First-principles data

According to DFT-r2SCAN, Al substituting for Co (site 6 of 6) in Co6AgCu7 in Amm2 (8.33% Al) has a density of states N(E) averaged over approximately EF ± 0.4 eV of 0.606 states/eV per atom, a spin polarization near the Fermi level of -51.35 %, a net magnetic moment of the simulation cell (spin only) of 19.61 μ_B and a largest on-site spin moment of 2.042 μ_B.

According to SevenNet-l3i5 (machine-learned potential), Hf2NbC3 in P-3m1 has a bulk modulus K of 260 GPa.

At the DFT-r2SCAN level, orthorhombic AlIn3NPAs2 in Pmm2 shows an enthalpy of mixing ΔH_mix from the Pmm2 end members In4NPAs2 and Al4NPAs2 of 25.51 meV per atom.

According to MACE-MPA-0 (machine-learned potential), orthorhombic SrZn2Al5 in Immm (remark: without LO-TO splitting) has a highest optical phonon frequency at Γ of 305 cm-1.

At the DFT-r2SCAN level, trigonal Zr6CuBi2 in P31m shows a unit-cell parameter a of 7.824 Å and a cell parameter along the c axis of 3.810 Å.

At the rev-vdW-DF2 level, Ge2SSe3 in P-1 shows a density of states N(E) averaged over approximately EF ± 0.4 eV of 0.417 states/eV per atom.

According to DFT-PBEsol, Ir2Ni8Zn in C2/m has a calculated VBM–CBM gap of 0.00 eV.

At the SevenNet-0 (machine-learned potential) level, tetragonal Y3Cu2Al in P4/mmm shows a lowest zone-center optical phonon frequency (negative if imaginary) of 63.74 cm-1.

According to DFT (LDA), a neutral Rb vacancy in RbBe4As3 in P4/mmm (32-atom cell, from the pure elements) (remark: doubtful: it includes the strain energy of another functional's geometry) has an energy of formation of 2.15 eV.

At the DFT-r2SCAN level, tetragonal Ru2PtCuAl2 in P4/mmm shows a ΔEf of -0.46 eV atom⁻¹.

At the r2SCAN+rVV10 level, the (100) face of tetragonal BaMnPF in P4/nmm (3.9 Å slab) shows a net magnetic moment μ of 1.00 μB/atom.

According to DFT-HSE06, the (100) face of orthorhombic ordered Cd0.8Hg0.2Se0.2Te0.8 in Imm2 (4.5 Å slab) has a calculated VBM–CBM gap of 2.55 eV.

According to r2SCAN+D3(BJ), In substituting for Mg in SrMg2Cu2Sn2 in R-3m (1 in 8) has a substitution energy E_sub of 0.64 eV.

According to DFT-PBEsol, tetragonal U2Ir2Sn in P4/mbm has a unit-cell parameter a of 7.579 Å, a cell parameter along the c axis of 3.490 Å, a ρ of 16.22 g/cm3, a mean nearest-neighbour (NN) spacing of 2.782 Å and an average distance from Sn to its 14 nearest neighbors of 3.236 Å.

At the r2SCAN+SOC level, Hf3CuC in Cmcm (remark: doubtful: it includes the strain energy of another functional's geometry) shows a ΔEf of -0.58 eV atom⁻¹.

According to DFT-HSE06, the (11-20) surface of Be2HgZnTe4 in P3m1 (6.3 Å film) has an IP of 5.91 eV.